DFT results

monoclinic AgCu3Ba2O4 (space group C2/m, monoclinic), at 3 GPa | HSE06 hybrid DFT | theoretical band gap: 2.92 eV
Rb2I2BrCl3 (space group R3m) | r2SCAN meta-GGA | directional harmonic mean hole mass ⟨1/m_h*⟩⁻¹: 1.366 mₑ | max. Γ phonon freq. (computed cell): 259.0 1/cm | RbIBr2–RbICl2 mixing energy (R-3m endmembers as reference): 3.159 meV/atom
tetragonal MgBaAsF (space group P4/nmm, tetragonal), on the lattice of BaMgPF | TASK | theoretical lowest direct band-gap energy E_dir: 2.655 eV
SnCl3 (space group C2/m), at 6 GPa | r2SCAN+D3(BJ) (remark: doubtful: the cells may differ in a second way, such as a distortion that only some of them made, so their differences needn't come from the stated change) | calculated density: 3.999 g/cm^3 | mean nearest-neighbour distance: 2.346 Å | shortest Cl–neighbor distance in the first coordination shell: 2.312 Å | longest Cl bond length in the first coordination shell: 2.448 Å | volume strain ε_V: -31.90 %